Computed values

## Bi6RuO12 [P-1]
DFT-r2SCAN results
bulk modulus K: 81 GPa

## Zr3Ta2Ga3C [P6_3/mcm]
DFT-r2SCAN results
formation energy per atom: -0.7 eV per atom

## Cs2TaVN4 [I-4]
r2SCAN+rVV10 results
mass per unit volume: 5.89 g/cc
decomposition energy (negative if stable): 12 meV atom⁻¹
cohesive energy (E_coh): 5.32 eV per atom

## Tl2Mg5Te8 [I-4m2]
r2SCAN+rVV10 results
formation energy per atom: -0.7 eV per atom

## LaW6N9 [P-62m]
DFT-r2SCAN results
calculated VBM–CBM gap: 0.0 eV

## Y8Ru3Pd21 [Fm-3m]
DFT-r2SCAN results
average volume per atom: 17 Å³ per atom

## Gd3Mg2AlSi2O12 [I41/acd]
DFT-r2SCAN results
remark: the magnetic order is undecided
net magnetic moment μ: 0.0 μB/atom

## TmIr4B4 [P42/n]
DFT-r2SCAN results
remark: 4f moments left out
net magnetic moment μ: 0.0 μB/atom

## CuAl3PN5 [P2_1]
r2SCAN+rVV10 results
net magnetic moment μ: 0.0 μB/atom

## Fr2Sr2Ta3O10 [I4/mmm]
r2SCAN+rVV10 results
shear modulus: 55 GPa
Young's modulus: 136 GPa

## KHg2AlTe4 [I-42m]
r2SCAN+rVV10 results
mass per unit volume: 6.02 g/cc
decomposition energy (negative if stable): 93 meV atom⁻¹
cohesive energy (E_coh): 2.47 eV per atom
DOS at the Fermi level: 0.02 per eV per atom

## La3ZnAlSeS6 [P6_3], (10-10) surface
HSE06, as a correction to r2SCAN+rVV10 results
HSE06 depth of the valence band maximum below the vacuum level: 5.82 eV
depth of the HSE06 conduction band minimum below the vacuum level: 2.75 eV

## Fe2P-type MnFeP, (11-21) surface
DFT-r2SCAN results
surface energy: 1.6 J/m^2

## orthorhombic TbCrO3
r2SCAN+U results
remark: 4f moments left out
net magnetic moment μ: 0.0 μB/atom

## IrGa [C2/m], neutral V_Ir defect
DFT-r2SCAN results
net moment change per monovacancy (ΔM_vac): 0.00 μB

## MgCr2Pt9 [P4/mmm]
DFT-r2SCAN results
average volume per atom: 15 Å³ per atom